According to DFT (r2SCAN), Ga3InN4 (space group R3m) (remark: doubtful) has a mean electronic relative permittivity of 6.297 and a long-wavelength refractive index (mean over directions) of 2.509.
According to DFT-PBEsol, Zn3Se2Te (space group C222) (remark: doubtful) has a mean electronic relative permittivity of 8.126, a mean lattice thermal conductivity at 300 K of 10.75 W/(m K), a mean lattice thermal conductivity at 300 K with a single isotope of each element of 11.11 W/(m K) and a long-wavelength refractive index (mean over directions) of 2.850.
At the HLE16 level, Sr2CaMgO4 (space group Cmmm) shows a mean electronic relative permittivity of 3.254 and a long-wavelength refractive index (mean over directions) of 1.804.
At the r²SCAN+D3(BJ) level, P2SSe2 (space group C2/m) (remark: doubtful) shows a mean electronic relative permittivity of 14.46 and a long-wavelength refractive index (mean over directions) of 3.802.
At the DFT-PBEsol level, In2TeS (space group Pmn21) (remark: doubtful) shows a mean electronic relative permittivity of 14.97, a mean lattice thermal conductivity at 300 K of 1.912 W/(m K), a mean lattice thermal conductivity at 300 K with a single isotope of each element of 1.920 W/(m K) and a long-wavelength refractive index (mean over directions) of 3.869.
At the DFT-PBEsol level, Y3Ag4InS8 (space group C2/m) (remark: doubtful) shows a mean electronic relative permittivity of 6.350 and a long-wavelength refractive index (mean over directions) of 2.520.
According to DFT-PBEsol, Na2TiWN4 (space group I-4) has a mean electronic relative permittivity of 6.424, a long-wavelength refractive index (mean over directions) of 2.535 and a birefringence (extraordinary less ordinary index) of 0.209.
According to DFT-PBEsol, CsLiSnBr6 (space group P312) has a mean electronic relative permittivity of 3.199 and a long-wavelength refractive index (mean over directions) of 1.788.
At the DFT (LDA) level, HfSi2GeO8 (space group Cmm2) (at 4.5 GPa) shows a mean electronic relative permittivity of 4.124 and a long-wavelength refractive index (mean over directions) of 2.031.
At the DFT-PBEsol level, Ti3Si4C7 (space group R3m) (+2% biaxial strain in the (10-10) plane) (remark: doubtful) shows a mean electronic relative permittivity of 12.94 and a long-wavelength refractive index (mean over directions) of 3.597.
According to DFT-PBEsol, MgZrIrTl (space group F-43m) (remark: doubtful) has a mean electronic relative permittivity of 22.61 and a long-wavelength refractive index (mean over directions) of 4.755.
At the DFT (LDA) level, Cu2ZnCl4 (space group I-42m) (remark: doubtful) shows a mean electronic relative permittivity of 4.147 and a long-wavelength refractive index (mean over directions) of 2.037.
At the DFT (r2SCAN) level, SnZrI5Cl (space group P1) shows a mean electronic relative permittivity of 6.140 and a long-wavelength refractive index (mean over directions) of 2.478.
According to DFT-PBEsol, AgAlSTe (space group I212121) (remark: doubtful) has a mean electronic relative permittivity of 7.741 and a long-wavelength refractive index (mean over directions) of 2.782.
At the DFT-PBEsol level, BeCu2Br3Cl (space group Cm) shows a mean electronic relative permittivity of 4.353 and a long-wavelength refractive index (mean over directions) of 2.086.
According to DFT-PBEsol, Li2TiF6 (space group P-31m) has a mean electronic relative permittivity of 2.580, a long-wavelength refractive index (mean over directions) of 1.606 and a birefringence (extraordinary less ordinary index) of 0.019.
At the DFT (r2SCAN) level, Tl6WO12 (space group R-3) (remark: doubtful) shows a mean electronic relative permittivity of 6.994 and a long-wavelength refractive index (mean over directions) of 2.644.
According to DFT (r2SCAN), Cs2H4AsP (space group Imm2) has a mean electronic relative permittivity of 3.614 and a long-wavelength refractive index (mean over directions) of 1.901.
At the AK13 level, In4S4TeSe (space group Imm2) shows a mean electronic relative permittivity of 4.278 and a long-wavelength refractive index (mean over directions) of 2.068.
According to DFT-PBEsol, LiAl2BiO6 (space group R3) (remark: doubtful) has a mean electronic relative permittivity of 4.951 and a long-wavelength refractive index (mean over directions) of 2.225.
According to DFT (r2SCAN), La2YTl3Se6 (space group C2/m) has a mean electronic relative permittivity of 7.020 and a long-wavelength refractive index (mean over directions) of 2.650.
According to DFT-PBEsol, Cs2Au2TiS4 (space group C222) has a mean electronic relative permittivity of 6.286 and a long-wavelength refractive index (mean over directions) of 2.507.
At the DFT (LDA) level, Ba3CdO4 (space group Cmmm) shows a mean electronic relative permittivity of 4.767 and a long-wavelength refractive index (mean over directions) of 2.183.
According to DFT-PBEsol, Ga4P3As (space group P3m1) (+0.5% biaxial strain in the (11-20) plane) (remark: doubtful) has a mean electronic relative permittivity of 11.01 and a long-wavelength refractive index (mean over directions) of 3.318.